First-principles data

Compound, Symmetry, Case, Functional, Remark, Result
C, Fd-3m, B on C's site next to Ge on C's site, HSE, -, binding energy (positive if they attract) (B_C(-1) + Ge_C(0) + 2 h⁺ → B_C–Ge_C(+1)) 1.16 eV; binding energy (positive if they attract) (B_C(-1) + Ge_C(0) + h⁺ → B_C–Ge_C(0)) 0.66 eV; binding energy (positive if they attract) (B_C(-1) + Ge_C(0) → B_C–Ge_C(-1)) -0.92 eV
polar orthorhombic HfO2, "Pca21, #29", Al_Hf-Mg_Hf complex, HSE, the host may rearrange around Al_Hf–Mg_Hf(0); the host may rearrange around Al_Hf(+1); the host may rearrange around Mg_Hf(+1), binding energy (positive if they attract) (Fermi level at the host's own trapped hole's level) 0.66 eV
InGaZnO4, P2/m, "vacancy of Zn next to interstitial H, an ordered alloy", HSE, the host may rearrange around v_Zn–H_i(+1); the host may rearrange around v_Zn(0), binding energy (positive if they attract) (v_Zn(0) + H_i(+1) → v_Zn–H_i(+1)) 1.70 eV
hexagonal La2O3, -, Ge_La-N_O complex, PBE0, -, binding energy (positive if they attract) (Ge_La(+1) + N_O(-1) → Ge_La–N_O(0)) 1.05 eV
bixbyite In2O3, "Ia-3, #206", V_In-H_i complex, HSE, the host may rearrange around v_In–H_i(+1), binding energy (positive if they attract) (v_In(0) + H_i(+1) → v_In–H_i(+1)) 1.30 eV
4H-SiC, P63mc, P on C's site next to interstitial H, HSE, -, binding energy (positive if they attract) (P_C(+1) + H_i(+1) → P_C–H_i(+2)) -0.34 eV; binding energy (positive if they attract) (P_C(+1) + H_i(-1) → P_C–H_i(0)) 0.93 eV
Ge, -, Sb_Ge-Sn_Ge complex, HSE, -, binding energy (positive if they attract) (Sb_Ge(+1) + Sn_Ge(0) → Sb_Ge–Sn_Ge(+1)) 0.00 eV
HfSiO4, I41/amd, Ti on Hf's site next to a vacancy of O, HSE, some electrons of Ti_Hf–v_O(-3) may be the host's own, binding energy (positive if they attract) (Ti_Hf(-1) + v_O(-2) → Ti_Hf–v_O(-3)) 0.29 eV
beta-Si3N4, "P63/m, #176", Hf_Si-P_Si complex, r²SCAN, -, binding energy (positive if they attract) (Hf_Si(0) + P_Si(+1) → Hf_Si–P_Si(+1)) 0.25 eV; binding energy (positive if they attract) (Hf_Si(0) + P_Si(-1) → Hf_Si–P_Si(-1)) 0.81 eV
Cu2O, "Pn-3m, #224", Cl_O-Zn_Cu complex, r²SCAN, -, binding energy (positive if they attract) (Cl_O(+1) + Zn_Cu(0) → Cl_O–Zn_Cu(+1)) 0.84 eV
alpha-quartz SiO2, -, As_Si-F_i complex, r²SCAN, F_i can rearrange into a lower defect, binding energy (positive if they attract) (As_Si(+1) + F_i(-1) → As_Si–F_i(0)) 1.84 eV
Si, -, Te_Si-O_i complex, r²SCAN, -, binding energy (positive if they attract) (Te_Si(+2) + O_i(0) → Te_Si–O_i(+2)) 0.13 eV; binding energy (positive if they attract) (Te_Si(+1) + O_i(0) → Te_Si–O_i(+1)) 0.08 eV; binding energy (positive if they attract) (Te_Si(0) + O_i(0) → Te_Si–O_i(0)) 0.03 eV
cubic Sc2O3, -, F_O-V_Sc complex, PBE0, the host may rearrange around F_O–v_Sc(+2); the host may rearrange around v_Sc(+1), binding energy (positive if they attract) (F_O(+1) + v_Sc(+1) → F_O–v_Sc(+2)) 0.61 eV
rutile SnO2, P42/mnm, F on O's site next to interstitial H, HSE, -, binding energy (positive if they attract) (Fermi level at the valence band's top) -0.33 eV; binding energy (positive if they attract) (Fermi level at mid-gap) -0.33 eV; binding energy (positive if they attract) (Fermi level at the conduction band's bottom) -0.33 eV; binding energy (positive if they attract) (between neutral defects) -0.33 eV
alpha-Al2O3, "R-3c, #167", C_Al-Ga_Al complex, r²SCAN, C_Al–Ga_Al(-4) has rearranged away from the named sites; the host may rearrange around C_Al–Ga_Al(-4); C_Al–Ga_Al(-4) may not be converged; the host may rearrange around C_Al(-3), binding energy (positive if they attract) (C_Al(-3) + Ga_Al(-1) → C_Al–Ga_Al(-4)) 2.24 eV
ordered Hf0.5Zr0.5O2, "Pc, #7", "Ti_Hf-Y_Zr complex, alloy with ordered site occupancy", HSE, the host may rearrange around Ti_Hf–Y_Zr(+1), binding energy (positive if they attract) (Ti_Hf(+1) + Y_Zr(0) → Ti_Hf–Y_Zr(+1)) 0.35 eV